Computed values

The reaction AlMe2(OiPr) → AlC4H10O* + CH3* (AlMe2(OiPr) = isopropoxodimethylaluminium) at a full inhibitor layer of butanethiol (bound by BuSH → C4H9S* + ½ H2; 6.1 per nm²), less one molecule per cell, on bare tungsten(110) (1.48 nm² supercell) was studied in r²SCAN+rVV10 (remark: the inhibitors move aside, over an unknown barrier; the reference layer relaxed to a lower form), where its atoms-in-molecules (AIM) charge of the reacting W atom at the transition state equals 0.07 e, its atoms-in-molecules (AIM) charge of the reacting Al atom at the transition state equals 2.01 e and its atoms-in-molecules (AIM) charge of the reacting C atom at the transition state equals -0.52 e.